compound  space group  case  theory  lowest optical phonon at the zone centre (negative if imaginary) [cm⁻¹]
HfMoN2  P-6m2, no. 187  under biaxial strain of -4.5% in the (0001) plane, other dimensions fixed  PET-OMAD-S (machine-learned potential)  70.44
3R-molybdenum diselenide  R3m, no. 160  (0001)-plane biaxial strain: +0.75%  PBE+D3(BJ)  167.7